{"compound": "Ti-Ru-Al compound Ti5Ru4Al", "space_group": "#123", "method": "GGA-PBEsol", "electronic DOS in a window of about ±0.2 eV centered on the Fermi energy [states/eV per atom]": 0.496, "Hill-averaged shear modulus G_H [GPa]": 98.28, "polycrystalline Young's modulus (Hill) [GPa]": 253.0, "elastic modulus C11 [GPa]": 378.0, "elastic modulus C12 [GPa]": 111.2, "elastic modulus C13 [GPa]": 140.8}
{"compound": "NbPt4SSe9", "space_group": "P3m1", "method": "r²SCAN+rVV10", "formation enthalpy [eV/atom]": -0.56}